Simulation summary

PBEsol gives Sr2LaAl2Ge4 [C2/m] a volume per atom of 23.1 Å³ per atom.